Computed values

Mo((CH3)3CN)2Cl2 adsorbed on Mo(110) by r2SCAN+rVV10//rev-vdW-DF2 (remark: the same calculation in rev-vdW-DF2 missed its lab check; some starts fell apart, so it may be short-lived) => adsorption energy, with more negative values meaning stronger binding -6.12 eV, formation energy (reference states: Mo(s), CH4(g), NH3(g), HCl(g), H2(g)) 0.09 eV
gaseous AlBrI2, name: bromodiiodoaluminium by binary-encounter-Bethe (BEB) theory on Hartree-Fock orbitals with an ωB97M-V threshold (remark: not checked against measurements) => peak value of the total electron ionisation cross-section Q_ion 16.5 Å², electron ionization (EI) cross-section peak energy 56 eV
IrAl [Pm-3m], free-standing 0.49 nm diameter [110] nanowire, 6 atoms per repeat, as Al3Ir3, 300 K, current along the wire by RPBE on rescaled r2SCAN geometries (remark: not checked against measurements; functionals differ widely on its moments; its moments gain little, and may vanish with more k-points) => ballistic conductance at E − EF = -0.2 eV 1.77 G₀, ballistic conductance at E − EF = -0.1 eV 2.15 G₀, ballistic conductance at E − EF = +0.1 eV 2.88 G₀, ballistic conductance at E − EF = +0.2 eV 2.98 G₀
layered Ruddlesden-Popper perovskite Ba2TiO4, (001) film at 0% biaxial strain, space group Fmm2, the ideal Ruddlesden-Popper cell's axes a ≤ b by PBEsol on r2SCAN+rVV10 geometries (remark: this method missed its lab check) => ε∞,aa 5.25, optical dielectric constant along the b axis 5.25, optical dielectric constant along the c axis 5.01
aqueous half-reaction [Cu(C3H6NO3)(H2O)4]⁺ + e⁻ ⇌ [Cu(C3H6NO3)(H2O)2] + 2 H2O, ligand, in any protonation state: L-serinate by ωB97M-V/SMD//B3LYP-D4 with no outer waters and a literature proton hydration energy (remark: this method missed its lab check; the method's mean absolute error on like measurements is 0.49 V; a structure keeps a stray imaginary mode) => standard redox potential (vs. SHE) 0.22 V
dissociation of adsorbed H2 into 2 adsorbed H atoms on Ir(111) at a F precoverage of 13.6 nm⁻², surface cell area 1.03 nm² by optB88-vdW//rev-vdW-DF2 (remark: the same calculation in rev-vdW-DF2 missed its lab check on clean surfaces' barriers; it binds differently on the clean surface; the clean surface's value is doubtful) => coverage-induced shift of the transition-state energy from its clean-surface value, both relative to the gas phase -0.47 eV
Si, (C(Si) + N(i)) complex, charge 0, C1 symmetry, atom: the defect's N, with 3 Si as neighbours by r²SCAN => Einstein frequency along the stiffest axis (all other atoms fixed) 759 cm^-1, ν̃_E (intermediate-stiffness axis, all other atoms fixed) 675 cm^-1, Einstein wavenumber along the softest principal axis (all other atoms fixed) 293 cm^-1
clean Ru(0001) surface, reaction C4H10O3P* + H2O → BuPO3H2 + OH* at a full inhibitor layer of butylphosphonic acid (bound by BuPO3H2 → PC4H10O3* + ½ H2; 5.7 per nm²), 1.57 nm² slab cell, gas phase at 10 Pa by transition-state theory on rev-vdW-DF2//r2SCAN+rVV10 (remark: r2SCAN+rVV10 missed its lab check on layers' densities and losses; a higher saddle may lie on the way; a lower path may exist; includes a rearrangement of the surface) => Arrhenius activation energy of the surface reaction starting from the adsorbed state at 250 °C 1.76 eV, log10 of the forward rate constant from the adsorbed state (s⁻¹) at 250 °C -3.6
CHCHCH(ads) → C2H2(ads) + CH(ads) on Si-terminated t-MoSi2(112) by harmonic transition-state theory on optB88-vdW//rev-vdW-DF2 (remark: the same calculation in rev-vdW-DF2 missed its lab check on barriers; the surface itself rearranges) => 200 °C forward rate constant, log10(k/s⁻¹) 1.0, 300 °C forward rate constant, log10(k/s⁻¹) 3.1, 400 °C forward rate constant, log10(k/s⁻¹) 4.6, log10 of the reverse rate coefficient in s⁻¹ per surface site at 300 °C, for unit coverages of the reacting species 1.5
(Lu, Ta) co-doped monoclinic Hf0.5Zr0.5O2 (P21/c) with 3.12% Lu and 3.12% Ta on the cation sites, relaxed lattice parameters and positions (zero stress), one Hf15Zr15LuTaO64 SQS, no configurational averaging by r²SCAN => εr^S (static, mean) 19.0, minimum principal value of the static relative permittivity tensor at fixed strain 15.6, intermediate principal component of the static permittivity tensor (clamped) 19.8, maximum principal value of the clamped static dielectric tensor (constant strain) 21.6
aqueous cleavage of the Si-N bond of Si(SiH3)(NH2)2-NHSiH3 (a cluster model of silicon-rich nitride) by water, associative mechanism, in pure water, 3 extra water molecules treated explicitly by PBE0-D3(BJ)/SMD//B3LYP-D4 (remark: this method missed its lab check; the change with temperature is unreliable; ωB97M-V's Si-N barriers are far below those from measured etch rates) => lg(k/s⁻¹) per bond from Eyring theory in pure H2O at 80 °C 1.5, lg(k/s⁻¹) per bond from Eyring theory in pure H2O at 160 °C 2.0
AlN, (C(N) + H(i)) complex, charge +1, spin 1/2, about Cs symmetry, nucleus: Al with 3 N at 1.84 to 1.85 Å and 1 C at 2.22 Å, 2.22 Å from the atom with the most spin by HSE => ²⁷Al CQ 21.5 MHz, nuclear quadrupole coupling asymmetry η 0.07, local spin population from Voronoi analysis 0.053 electrons, PAW-sphere s spin population of the atom -0.003 electrons, Np↑ − Np↓ in the atom's PAW sphere 0.020 electrons, atomic d spin population ρd (PAW sphere) 0.015 electrons